Simulation summary

Calculations on O on C's site at the Si core of the Frank partial of vacancy type in SiC in P63mc (4H polytype, Burgers vector 1/4[0001], line along ⟨11-20⟩, fault plane (0001), lowest core structure found, one defect per 12.3 Å of line) with DFT-r2SCAN (remark: this method missed its lab check in Si) yield a segregation energy from the bulk (charge state +2) to the dislocation core (charge state 0), Fermi level at mid-gap, sign chosen so that positive means attraction of 1.79 eV, a binding energy to the dislocation in charge state +2 (positive = attractive) of 0.81 eV, a binding energy to the dislocation in charge state +1 (positive = attractive) of 1.91 eV and a binding energy to the dislocation in charge state 0 (positive = attractive) of 2.86 eV.